Compound	Space group	System	Method	Remark	Result
gaseous CHF=CH	-	name: 2-fluorovinyl radical	binary-encounter-Bethe (BEB) theory on Hartree-Fock orbitals with an ωB97M-V threshold	-	peak value of the total electron ionisation cross-section Q<sub>ion</sub> 4.96 Å²
vacant O site with 2 neighboring Hf exchanged for 2 La near the boundary between an amorphous HfO<sub>2</sub> film and the underlying amorphous In<sub>2</sub>O<sub>3</sub>	-	at a depth of 5.4 Å in amorphous HfO<sub>2</sub> from interface 1	HISS	one site in one model; a nearby site is lower; a lower state of another sort isn't counted; a lower structure may be missing; a hybrid's energy for a metal is a doubtful reference; not checked against measurements	passivation reaction energy (negative if exothermic) exchanging atoms with double hcp La and hcp Hf (Fermi level at mid-gap of amorphous In2O3) 2.24 eV
In+Nb co-substituted HfO<sub>2</sub> with the tetragonal P42/nmc structure (cation-site fractions: 12.5% In, 12.5% Nb)	-	fully relaxed, single Hf<sub>24</sub>In<sub>4</sub>Nb<sub>4</sub>O<sub>64</sub> SQS	HSE06 on r2SCAN+rVV10 geometries	not checked against measurements; the tetragonal cell is distorted, and is tetragonal only on average	highest occupied state relative to that of the ferroelectric Pca2_1 phase (anion alignment) -0.09 eV; ΔE<sub>C</sub> relative to the polar Pca21 phase (aligned at the anions) 0.11 eV
FSG (SiOF) with 7 at.% F (modeled as Si<sub>36</sub>F<sub>8</sub>O<sub>68</sub>)	-	reaction Si-O + HF → Si-F + H-O of one molecule with one Si-O bond, attack on Si bonded to 4 O, cleaving one 1.63 Å bond to O that bridges 2 Si at 123°, site chosen for low product energy	rev-vdW-DF2 on r2SCAN+rVV10 geometries	the same calculation in r2SCAN+rVV10 missed its lab check on reaction energies; the glass is a bond-switching model	energy of reaction from the separated gas molecule and glass, negative when energetically favored -0.61 eV
cobalt (Co)	No. 225	O interstitial (O<sub>i</sub>), ferromagnetic, p(O<sub>2</sub>) = 1 bar, assuming no compound formation	r2SCAN on rescaled RPBE geometries	the same calculation in RPBE missed its lab check on heats of solution; this functional tends to overestimate metals' moments; beyond the dilute limit, so only a formal value	log₁₀ solubility of O (O/host atomic ratio) at 100 °C -0.8
dissociative attachment process e + C<sub>2</sub>F<sub>5</sub>CN → F + CF<sub>3</sub>CFCN⁻ in the gas phase	-	parent molecule: pentafluoropropionitrile	PBE0-D3(BJ)//ωB97X-D3(BJ)	not checked against measurements	0 K thermochemical limit for the reaction 1.80 eV
first transition state in the aqueous cleavage of the Si-Si bond of Si(OH)-Si across the dimer of a nine-atom cage cut from Si(100) and capped with H (a cluster model of silicon) by HF2⁻	-	3 further explicit waters, etchant at 1 mol/L, associative path; at this point: Si-F forms and 2 H transfers	B3LYP-D4/C-PCM	-	silicon–silicon separation along the bond to the leaving group 2.376 Å; magnitude of the imaginary wavenumber 132 cm-1; forming Si–F bond distance 2.166 Å; angle between the incoming and leaving groups at the reaction center 78 degrees
one Fe atom on a suspended graphene membrane with two adjacent carbon atoms missing	-	-	HSE06+rVV10 on r2SCAN+rVV10 geometries	not checked against measurements; may not be converged; leaving the opening costs more	permeation barrier across the sheet, referenced to the landing site 0.06 eV
titanium disilicide (TiSi<sub>2</sub>)	No. 70	vacant Si site (VSi), axes labelled so that c > b > a	PBEsol + dilute-defect thermodynamics	the same calculation in r2SCAN missed its lab check on diffusion in compounds	effective formation energy at 300 °C in the stoichiometric crystal 2.73 eV; apparent defect formation energy at 300 °C, 0.2 at.% excess Si 3.67 eV; apparent defect formation energy at 300 °C, 0.2 at.% excess Ti 1.88 eV
Al(N(CH<sub>3</sub>)<sub>2</sub>) dissociation to Al + N(CH<sub>3</sub>)<sub>2</sub> (all species adsorbed on Mo(110))	-	-	r2SCAN+rVV10//rev-vdW-DF2	the same calculation in rev-vdW-DF2 missed its lab check	E<sub>a</sub> from the adsorbed reactant 0.64 eV
amorphous Ga<sub>2</sub>O<sub>3</sub>	-	O atom (neighbours Ga at 1.85 Å (which has 3 O), Ga at 1.91 Å (5 O), Ga at 1.95 Å (5 O); 2.91 Å from the defect) at an O vacancy (charge +1; the missing O was bonded to 3 Ga; nearest metals Ga at 1.7 Å, Ga at 2.0 Å, Ga at 2.3 Å, Ga at 3.1 Å and Ga at 3.6 Å)	HSE06 on r2SCAN geometries	a learned potential made the glass; this form is never the stable one in HSE06	s-projected atomic spin population (PAW sphere) 0.006 electrons; p-projected spin density integrated over the atomic PAW sphere 0.054 electrons
unsupported (101) nanosheet comprising 8 cationic layers of orthorhombic Pca21-ZrO<sub>2</sub>	-	polar axis along c, 1 H<sub>2</sub>O adsorbed on each surface per 37 Å² cell	r2SCAN+rVV10	not checked against measurements; includes the effect of the field from its faces' net charge; it may have no barrier to the lower form; only metastable	excess normal force per unit width per face along the 5.06 Å cell edge (positive in tension) -2.56 N/m; surface excess stress per side of the slab, at right angles to the 5.06 Å cell axis (negative if compressive) 0.70 N/m; excess shear stress abs(σ<sub>12</sub>) per slab surface (axis 1 along the 5.06 Å lattice vector) 0.28 N/m
atomically adsorbed chlorine on bare β-Mo<sub>2</sub>N(001)	-	surface concentration 0.69E14 cm-2	r2SCAN+rVV10	the surface is metastable, as it has a lower form; a bond of the surface opens	min. d(Cl–Mo), adsorbate Cl to surface Mo 2.55 Å
amorphous InGaZnO4 (cooled at 3 K/ps)	-	O atom (neighbours Ga at 1.83 Å (which has 4 O), Ga at 1.87 Å (5 O), In at 2.22 Å (5 O); 3.32 Å from the defect) at an O vacancy (charge 0; the missing O was bonded to 2 In and 1 Zn; nearest metals In at 1.8 Å, In at 1.9 Å, Zn at 2.0 Å, Ga at 3.0 Å and Zn at 3.4 Å)	LAK on r2SCAN geometries	such values missed their lab check; a learned potential made the glass	¹⁷O quadrupolar coupling constant C_Q 4.66 MHz; electric field gradient asymmetry parameter 0.77
SrTiO<sub>3</sub> perovskite	-	(110) film clamped to the lattice of SrNbO3, space group Cc, pseudocubic axes a ≤ b, single domain at 0 K and fixed strain	r2SCAN+rVV10 with PBEsol's Born charges and ε∞	this method missed its lab check; the cell is polar, so this may be a frozen ferroelectric's response; omits the quantum motion that keeps real SrTiO3 non-polar	average static dielectric constant 79.1; out-of-plane static dielectric constant 75.6; ε<sub>s</sub> along a 89.8; total (electronic + ionic) dielectric constant along b 89.8; static relative permittivity along the c axis 57.6
Al5 Mo1	No. 167	Al antisite on the Mo site (AlMo)	r2SCAN + defect scattering theory	not checked against measurements	Δρ<sub>0</sub>,avg/c in the dilute limit 68.3 μΩ cm per at.%; a-axis residual resistivity per atomic percent in the dilute limit 71.6 μΩ cm per at.%; c-axis residual resistivity per atomic percent in the dilute limit 61.8 μΩ cm per at.%
aqueous species SbCl<sub>2</sub>(OH)<sub>2</sub>⁻	-	singlet seesaw complex	ωB97M-V/SMD//B3LYP-D4 with no outer waters	-	HOMO energy -8.927 eV; lowest unoccupied MO energy (orbital may be spatially diffuse) 0.851 eV; continuum solvation free energy ΔG<sub>solv</sub> -230.0 kJ/mol; dipole moment μ about the centre of mass 4.57 D
unsupported 8-cation-layer slab model of the (01-12) surface of α-Al<sub>2</sub>O<sub>3</sub> (corundum, R-3c)	-	Miller indices referred to a 4.8 × 4.8 × 13.0 Å cell, 3 H<sub>2</sub>O adsorbed per 24 Å² surface cell on each side	r2SCAN+rVV10	not checked against measurements	mean surface M–(μ_3-O) bond distance 1.86 Å; average q<sub>Bader</sub> of surface O bound to 3 cations -1.64 e; mean surface M–(μ_4-O) bond distance 1.92 Å; average q<sub>Bader</sub> of surface O bound to 4 cations -1.68 e; average M–OH bond length for surface OH coordinated to 1 cation 1.85 Å; mean net Bader charge of OH attached to 1 cation at the surface -0.78 e
gas-phase reaction Zn(C<sub>2</sub>H<sub>5</sub>)<sub>2</sub> + HCl → Zn(C<sub>2</sub>H<sub>5</sub>)Cl + C<sub>2</sub>H<sub>6</sub>	-	-	ωB97X-D3(BJ)	-	Zn–C bond distance (reacting bond, first reactant) 1.96 Å; Mayer bond order of the reacting Zn-C bond in the first reactant 0.97; first reactant's Hirshfeld charge on zinc 0.48 e; length of the reacting H–Cl bond in the second reactant 1.28 Å; Mayer bond order in reactant 2 of the H–Cl bond involved in the reaction 0.99
O vacancy in the vicinity of the a-InGaZn<sub>4</sub>O<sub>7</sub>/a-Al<sub>2</sub>O<sub>3</sub> interface	-	0.1 Å into the amorphous Al2O3 from interface 1, total charge +1, reaction: H in the O vacancy → the vacancy + H on a nearby anion	r2SCAN + transition-state theory with a kT/h prefactor	one path at one site in one model; not checked against measurements	log10 of the ZPE-corrected forward rate constant in s⁻¹ at 125 °C -5.2; log10 of the ZPE-corrected forward rate constant in s⁻¹ at 400 °C 2.4; common logarithm of the zero-point-corrected back-reaction rate in s⁻¹ at 125 °C 3.3; common logarithm of the zero-point-corrected back-reaction rate in s⁻¹ at 400 °C 7.5
AlMe2(OiPr) adsorbed on Ir(111), with a quarter layer of O in fcc hollows (2×2)	-	intact molecule, surface coverage 0.98 nm^-2	r2SCAN+rVV10	not checked against measurements; counts from the monomer, though the vapour can be largely dimers; at best metastable, as a reacted form is lower in r2SCAN+rVV10	adsorption energy E<sub>ads</sub> (negative = exothermic) -2.42 eV
SiO<sub>2</sub>(101) (α-cristobalite, single SiOH: 4.9 nm⁻²)	-	C atom (in C12H31MoN4; bonded to N and 3 C; C-N 1.44 Å, C-C 1.54 Å) of the adsorbed product of the step O-H* + Mo(NtBu)2(NMe2)2 → O-Mo(NtBu)(NHtBu)(NMe2)2*, areal coverage of 0.61 per square nanometer	r2SCAN ΔSCF on r2SCAN+rVV10 geometries	not checked against measurements; the product may have lower forms	core-level C 1s binding-energy shift (relative to C bonded to N and 3 C in gaseous Mo(NtBu)2(NMe2)2) 1.02 eV; initial-state part of the C 1s shift (relative to C bonded to N and 3 C in gaseous Mo(NtBu)2(NMe2)2) 1.53 eV; final-state (screening) part of the C 1s shift (relative to C bonded to N and 3 C in gaseous Mo(NtBu)2(NMe2)2) -0.51 eV
amorphous In-Ga-Zn oxide (In:Ga:Zn = 4:1:1)	-	O atom (bonded to 2 In and 2 Ga; 3.60 Å from the defect) at interstitial H (charge +1; as a hydroxyl; nearest metals In at 2.4 Å, In at 2.6 Å, In at 2.7 Å, Zn at 2.7 Å and In at 3.1 Å)	HSE06 on r2SCAN geometries	such values missed their lab check; a learned potential made the glass	¹⁷O quadrupolar coupling constant C_Q 4.20 MHz
polar orthorhombic (Pca21) ZrO2 with Ba on 6.25% of the cation sites and compensating vacancies on 3.12% of the O sites	-	(001) film at 0% biaxial strain, one quasi-random Zr30Ba2O62 cell, single domain, axis 1 the long one and 3 along the polarization as counted from fluorite	LDA	not checked against measurements	d<sub>33</sub>,f along the film normal -6.18 pm/V
Si(111) with a full monolayer of H, one bound to each top Si atom	-	O atom (in H2O4Ru; bonded to H and Ru, and to Si of the surface; one of 2 alike) of reacted RuO4 (split into Ru (on Si), 2 × OH (with H from the slab, on Si) and 2 × O (on Si)), areal coverage of 0.87 per square nanometer	r2SCAN ΔSCF on r2SCAN+rVV10 geometries	not checked against measurements; other products may be lower	O 1s CLS vs. Ru-bonded O in gas-phase RuO<sub>4</sub> -1.80 eV; initial-state component of the O 1s binding energy shift with respect to O bound to Ru in gaseous RuO<sub>4</sub> -1.15 eV; electronic relaxation part of the oxygen 1s XPS shift, referenced to O attached to Ru in RuO<sub>4</sub> vapour -0.65 eV
otherwise H-covered 3C-SiC(001)-2×1	-	band of the bend of SiH bonded to two C and Si (the higher in wavenumber of 2 such; one mode per cell) at the reacting site before the step C2H2(g) → C2H2* (at the two atoms of one dimer (bare Si and bare Si)), cell area 1.5 nm²	rev-vdW-DF2	not checked against measurements; less sure, as it couples to atoms that were held	surface-normal component of the infrared intensity per cell 0.0 km/mol
PdAl	P213	Pd on Al's site paired with one Al vacancy	RPBE	the same calculation in r2SCAN missed its lab check on diffusion in compounds	diffusion energy barrier 1.04 eV; sum of defect formation energy and migration barrier, stoichiometric crystal at 300 °C 3.83 eV
dissociative electron ionisation of an isolated CHFBr<sub>2</sub> molecule into CHBr<sub>2</sub>⁺, atomic fluorine and 2 outgoing electrons	-	-	B2GP-PLYP-D3(BJ)//ωB97X-D3(BJ)	this method's mean absolute error is over its lab check's limit	0 K thermochemical limit for the reaction 12.53 eV
AlH(N(CH<sub>3</sub>)<sub>2</sub>)2 on a NiAl(110) surface with Al and Ni atoms in its terminating layer	-	-	detailed balance with unit sticking on rev-vdW-DF2	this method missed its lab check on binding energies	base-10 logarithm of the desorption rate constant in s⁻¹ at 200 °C -8.1; base-10 logarithm of the desorption rate constant in s⁻¹ at 300 °C -3.3; base-10 logarithm of the desorption rate constant in s⁻¹ at 400 °C 0.0
aqueous-phase attack of the OH⁻ ion that cleaves the Si–N bond of Si(NH<sub>2</sub>)F<sub>2</sub>-N(SiH<sub>3</sub>)<sub>2</sub> (a cluster representing silicon nitride)	-	microsolvated by 3 extra waters, 1 mol/L etchant, associative route	ωB97M-V/SMD//B3LYP-D4	this method missed its lab check; ωB97M-V's Si-N barriers are far below those from measured etch rates	effective activation Gibbs energy at 25 °C (maximum rise above the lowest preceding minimum, reactants included) 62.3 kJ/mol; log10 of the per-bond transition state theory rate in s⁻¹ at 25 °C in 1 M etchant 1.9
reaction of [TaO(OH)<sub>3</sub>(H<sub>2</sub>O)<sub>2</sub>] with C<sub>4</sub>H<sub>7</sub>NO<sub>4</sub> in water to give [Ta(C<sub>4</sub>H<sub>5</sub>NO<sub>4</sub>)(OH)<sub>3</sub>] and 3 H<sub>2</sub>O	-	ligand, in any protonation state: L-aspartate	ωB97M-V/C-PCM//B3LYP-D4 with no outer waters	not checked against measurements, and ωB97M-V/SMD's mean absolute error on binding constants is 8.1 log units	base-10 logarithm of the equilibrium constant at 25 °C 13.2
OH-terminated amorphous HfO<sub>2</sub> (6.7 OH nm⁻²)	-	reaction O-[C4H12NSi]* + Hf(OtBu)4 → O-Hf(OtBu)3* + [C4H12NSi]OtBu (Hf(OtBu)4 = tetrakis(tert-butoxo)hafnium) at a full inhibitor layer of bis(dimethylamino)dimethylsilane (bound by SiMe2(NMe2)2 + H* → SiC4H12N* + C2H7N; 1.7 per nm²), surface cell area 1.19 nm², p = 10 Pa	transition-state theory on ωB97M-V//r2SCAN+rVV10	not checked against measurements; crowded by its periodic images; from a constrained structure, not a true saddle; one patch of a glass that a learned potential made; the separated products may be too high; with estimated vibrations	log10 of the net rate per site in s⁻¹ at 150 °C, for this reaction in the absence of competing ones -15.6; log10 of the net rate per site in s⁻¹ at 250 °C, for this reaction in the absence of competing ones -13.4; log10 of the net rate per site in s⁻¹ at 350 °C, for this reaction in the absence of competing ones -12.0